Within LAK on r²SCAN geometries, an In atom (bonded to 5 O; 3.89 Å from the defect) at an O vacancy holding one H (charge +1; as H on metal; the missing O was bonded to 1 Ga and 3 Zn; nearest metals Zn at 1.8 Å, Zn at 1.9 Å, Zn at 2.6 Å, Ga at 3.0 Å and In at 3.4 Å) in InGaZnO4 in the amorphous state (remark: such values missed their lab check, which had only other elements; a learned potential made the glass) is found to have a quadrupole coupling C_Q of ¹¹⁵In of 258 MHz.